Calculated properties

1. the reaction CH3CHCH3* → CH3CCH3* + H* on Si/Ti-terminated C54-TiSi2(131) (axes a < b < c): rev-vdW-DF2 C-H distance in the transition state (breaking bond) 1.98 Å, magnitude of the transition state's imaginary frequency (rigid slab) 295 cm-1, net Bader charge on the adsorbate in the transition state -1.42 e, zero-point correction to the forward barrier -0.17 eV
2. H loss from cyclo[C(CCH)CCHCHCH]* to the surface, giving cyclo[C(CCH)CCCHCH]* + H*, on Ir(211): rev-vdW-DF2 C-H distance in the transition state (breaking bond) 1.50 Å, magnitude of the transition state's imaginary frequency (rigid slab) 841 cm-1, net Bader charge on the adsorbate in the transition state -0.69 e, zero-point correction to the forward barrier -0.18 eV
3. H loss from cyclo[C(CHCH)CH(O)CHCHCHCH]* to the surface, giving cyclo[C(CHC)CH(O)CHCHCHCH]* + H*, on Ru(10-15): rev-vdW-DF2 C-H distance in the transition state (breaking bond) 1.47 Å, magnitude of the transition state's imaginary frequency (rigid slab) 701 cm-1, net Bader charge on the adsorbate in the transition state -1.43 e, zero-point correction to the forward barrier -0.08 eV
4. elementary step CH2CHCCH* + * → CHCHCCH* + H* on Rh(211): rev-vdW-DF2 C-H distance in the transition state (breaking bond) 1.59 Å, magnitude of the transition state's imaginary frequency (rigid slab) 781 cm-1, net Bader charge on the adsorbate in the transition state -0.49 e, zero-point correction to the forward barrier -0.13 eV
5. reaction Mo((CH3)3CN)2(N(CH3)2)2* → Mo((CH3)3CN)2(CH3NCH2)(N(CH3)2)* + H* on Mo(110) precovered with 9.1 O per nm², surface cell area 1.75 nm²: rev-vdW-DF2 (remark: the barrier may be too high, as the path starts above the reactants' lowest state; the layer rearranges into a higher form than its reference, and a lower one may exist) C-H distance in the transition state (breaking bond) 1.41 Å, magnitude of the transition state's imaginary frequency (rigid slab) 719 cm-1, net Bader charge on the adsorbate in the transition state -1.15 e, zero-point correction to the forward barrier -0.14 eV
6. the reaction CH3OH* → CH2OH* + H* on Ni/Si-terminated NiSi(111): rev-vdW-DF2 C-H distance in the transition state (breaking bond) 1.56 Å, magnitude of the transition state's imaginary frequency (rigid slab) 1129 cm-1, net Bader charge on the adsorbate in the transition state -0.29 e, zero-point correction to the forward barrier -0.17 eV
7. the reaction CH2C(CH)CH2* → CH2C(C)CH2* + H* on Mo/N-terminated β-Mo2N(001): rev-vdW-DF2 (remark: the program warned about an electronic state) C-H distance in the transition state (breaking bond) 1.56 Å, magnitude of the transition state's imaginary frequency (rigid slab) 699 cm-1, net Bader charge on the adsorbate in the transition state -1.32 e, zero-point correction to the forward barrier -0.09 eV
8. the reaction CH3CH(CH3)NC(CH3)O* → CH3CH(CH2)NC(CH3)O* + H* on Co(0001): rev-vdW-DF2 C-H distance in the transition state (breaking bond) 1.58 Å, magnitude of the transition state's imaginary frequency (rigid slab) 934 cm-1, net Bader charge on the adsorbate in the transition state -0.76 e, zero-point correction to the forward barrier -0.16 eV
9. the reaction CHCHC* → CHCC* + H* on Sc/Si-terminated ScSi(010) (axes c < a < b): rev-vdW-DF2 C-H distance in the transition state (breaking bond) 1.62 Å, magnitude of the transition state's imaginary frequency (rigid slab) 885 cm-1, net Bader charge on the adsorbate in the transition state -2.41 e, zero-point correction to the forward barrier -0.19 eV
10. reaction Ru(tmm)(CO)3* → Ru(CH2C(CH)CH2)(CO)3* + H* on Al-terminated RuAl(100), tmm: trimethylenemethane: rev-vdW-DF2 C-H distance in the transition state (breaking bond) 1.41 Å, magnitude of the transition state's imaginary frequency (rigid slab) 1092 cm-1, net Bader charge on the adsorbate in the transition state -2.36 e, zero-point correction to the forward barrier -0.20 eV
11. H-elimination step cyclo[CH2CH2CH2CHCH]* → cyclo[CH2CH2CHCHCH]* + H* on a CoSi2(110) slab with Co/Si termination: rev-vdW-DF2 C-H distance in the transition state (breaking bond) 1.59 Å, magnitude of the transition state's imaginary frequency (rigid slab) 772 cm-1, net Bader charge on the adsorbate in the transition state -0.72 e, zero-point correction to the forward barrier -0.16 eV
12. elementary step W(CH3)* + * → W(CH2)* + H* on W(110): rev-vdW-DF2 C-H distance in the transition state (breaking bond) 1.56 Å, magnitude of the transition state's imaginary frequency (rigid slab) 995 cm-1, net Bader charge on the adsorbate in the transition state -0.48 e, zero-point correction to the forward barrier -0.12 eV
13. the reaction CH3N* → CH2N* + H* on Si-terminated HfSi(210) (axes b < c < a): rev-vdW-DF2 C-H distance in the transition state (breaking bond) 1.73 Å, magnitude of the transition state's imaginary frequency (rigid slab) 969 cm-1, net Bader charge on the adsorbate in the transition state -1.63 e, zero-point correction to the forward barrier -0.16 eV
14. cleavage of hydrogen from surface-bound CH3CH2CHC, with CH3CHCHC and H both staying adsorbed, on tetragonal WSi2(112) terminated by silicon: rev-vdW-DF2 C-H distance in the transition state (breaking bond) 1.45 Å, magnitude of the transition state's imaginary frequency (rigid slab) 906 cm-1, net Bader charge on the adsorbate in the transition state -1.72 e, zero-point correction to the forward barrier -0.17 eV
15. surface step CH2NCH* + O* → CH2NC* + OH* on the (111) face of copper: rev-vdW-DF2 C-H distance in the transition state (breaking bond) 1.27 Å, H-O distance in the transition state (forming bond) 1.36 Å, magnitude of the transition state's imaginary frequency (rigid slab) 1175 cm-1, net Bader charge on the adsorbate in the transition state -0.97 e, zero-point correction to the forward barrier -0.15 eV
16. reaction N(CH3)2* → CH3NCH2* + H* on Si-terminated tetragonal MoSi2(112) precovered with 1.6 N(CH3)2 per nm², surface cell area 1.24 nm²: rev-vdW-DF2 C-H distance in the transition state (breaking bond) 1.77 Å, magnitude of the transition state's imaginary frequency (rigid slab) 649 cm-1, net Bader charge on the adsorbate in the transition state -0.75 e, zero-point correction to the forward barrier -0.16 eV